Pb4SnS5 in R-3m, (11-20) surface, 4.2 Å film
functional: r²SCAN
ionization potential: 4.8 eV

InAgSTe(0 1 0) slab in Cc, 4.3 Å film
functional: PBEsol
ionization potential: 5.6 eV